Calculations on In3AsSb2 (space group P-3m1) (-0.8% uniaxial strain along [0001]) with PET-OMAD-S (machine-learned potential) yield a cell volume per atom of 25.7 Å^3/atom. With r²SCAN, we obtain for tetragonal Zr5Al3 (space group I4/mcm) a cell volume per atom of 20.6 Å^3/atom. With MACE-MPA-0 (machine-learned potential), we obtain for LaYAl2O6 (space group Imm2) a bulk modulus of 187 GPa. Calculations on orthorhombic Sn2Pb3Si3 (space group Amm2) ((001) plane strained biaxially by +1.5%) with TM (remark: doubtful: the k-mesh, or the interpolation on it, may be too coarse) yield a density of states within about 0.2 eV of the Fermi energy of 0.148 states/eV per atom. With DFT-LDA, we obtain for Ir3Ni3Ge2Si2 (space group Cm) a density of states within about 0.2 eV of the Fermi energy of 0.594 states/eV per atom. Calculations on orthorhombic TaCo (space group Pmma) with r²SCAN yield a computed energy band gap of 0.00 eV. Calculations on Ni5Ag3 (space group Fmmm) (-3.6% uniaxial strain along [100], other dimensions held) with r²SCAN yield a density of states within about 0.2 eV of the Fermi energy of 0.886 states/eV per atom, an electron spin polarization in an energy window around E_F of -68.87 %, a largest local spin magnetic moment μ_spin of 0.647 μ_B, an E(ε) − E(0) of 15.75 meV per atom and a uniaxial stress (tension positive) of -10.76 GPa. With PBEsol+DMFT, we obtain for LiP2VS6 (space group P2/c) (remark: not the ground state) a highest long-lived on-site d-electron moment in the paramagnetic (PM) phase of 1.849 μ_B, a maximum short-time (τ = 0) d-shell moment of 2.369 μ_B and a mass enhancement m*/m of 3.512.